First-principles data

We ran r²SCAN on BaGd2ZnO5 [Pnma] and found that its distance to the next valence band of its spin is 0.00 eV.

We ran r2SCAN+U on Ni3OF5 [P1] and found that its mean Bader charge (Ni) is 1.52 e, its mean Bader charge (O) is -0.78 e and its mean Bader charge (F) is -0.75 e.